Computed values

| Compound | Space group | System | Theory | Remark | Result |
|---|---|---|---|---|---|
| RbCaVCl6 | #149 | neutral interstitial calcium, 27-atom simulation cell, with respect to the elemental phases | AM05 | doubtful: it includes the strain energy of another functional's geometry | E_form -3.96 eV |
| FeCr2Se4 | #12 | (010) surface plane, t_film = 5.4 Å | r2SCAN meta-GGA | - | net spin moment 1.03 μB/atom |
| eta2-AlCu | #12 | - | DFT-LDA | - | DOS within ~0.4 eV of EF 0.211 states/eV per atom |
| Ba3TcO6 | #12 | (010) surface plane, t_film = 6.0 Å | DFT (PBEsol) | - | work function 2.32 eV |
| RbCu2Br3 | #63 | selenium at the bromine position (4-fold site), 1/12 substitution | DFT (PBEsol) | - | substitution energy 0.65 eV |
| indium tantalate | #65 | (100) surface plane, t_film = 16.9 Å | r2SCAN+D3(BJ)-ATM | - | computed bandgap energy 0.90 eV |
| Sc4TiAs5 | #87 | - | r2SCAN meta-GGA | - | unit-cell parameter a 8.544 angstrom; lattice parameter c 5.412 angstrom |
| YPdAs2 | #129 | (101) surface plane, t_film = 11.1 Å | r2SCAN meta-GGA | - | work function 4.61 eV |
| litharge (lead(II) oxide) | - | iridium at the lead position, 1/16 substitution | r2SCAN+rVV10 | - | net μ_spin per cell 1 μ_B |
| RuAsTe | #14 | (001) surface plane, t_film = 11.7 Å | rSCAN | doubtful | work function 4.74 eV |
| silver nitrate | #18 | (001) surface plane, t_film = 20.4 Å | DFT-LDA | - | valence band maximum below the vacuum level 6.72 eV |
| Hf8C5N3 | #166 | neutral vacancy on the carbon sublattice (site 1 of 3), 32-atom simulation cell, with respect to the elemental phases | r2SCAN meta-GGA | - | E_form 2.16 eV |